Calculated properties

substitutional aluminum defect (Al_In) near the interface of bixbyite In₂O₃(001) capped with amorphous Al₂O₃, distance to interface 1: 6.6 Å, bixbyite In₂O₃ side | DFT (r2SCAN) (remark: one site in one model; the same calculation in HSE06 missed its lab check) | transition level above valence band of bixbyite In2O3 (+2/0) 0.16 eV